DFT results

With DFT-PBEsol, we obtain for Ca/Sn co-doped zinc-blende GaN (16.7% Ca and 16.7% Sn, as fractions of cation sites) (zero external stress, random alloy modelled by one Ga₃₂Ca₈Sn₈N₄₈ SQS) (remark: not checked against measurements) an energy relative to the wurtzite phase of 21.2 meV per formula unit.